monoclinic Ga4N3F3 (C2) was studied in LDA, where its ΔE_f equals -1.37 eV per atom.
Within PBE0, monoclinic MnPS3 (C2/m) ([010] axis strained uniaxially by +2.25%) is found to have a magnetic moment per atom of 0.00 μ_B/atom.